DFT results

With DD-PBE0 on HSE06 geometries, we obtain for the N(O)-Mg(Hf) complex in monoclinic hafnium(IV) oxide (charge 0, spin 1/2, on the O site with 3 Hf at a mean 2.08 Å, about C1 symmetry, nucleus: Hf with 7 O at 2.05 to 2.25 Å, 3.02 Å from the atom with the most spin) (remark: the isotropic part lacks core polarization) an isotropic hyperfine coupling constant of ¹⁷⁷Hf of 22.1 MHz and a ¹⁷⁷Hf anisotropic hyperfine parameter b (A∥ = a + 2b) of 2.29 MHz.